First-principles data

Compound & System & Functional & Remark & log10[uptake rate on Cu(111) / uptake rate on InGaZnO₄] at 150 °C & log10[uptake rate on Cu(111) / uptake rate on InGaZnO₄] at 250 °C \\
\hline
Cu(111) (clean) vs. a-InGaZnO₄ (6.9 OH nm⁻²) & initial uptake of tetrakis(tert-butoxo)hafnium with no inhibitor, precursor partial pressure 10 Pa & transition-state theory on r2SCAN+rVV10 (no better than guessing on published processes) & this method missed its lab check on sticking probabilities; first steps on ideal surfaces, not a film's selectivity; one patch of a glass that a learned potential made; the slab has a lower form; this approach missed its lab check on selectivity; uptake on InGaZnO4 may be too high & 0.0 & -1.0 \\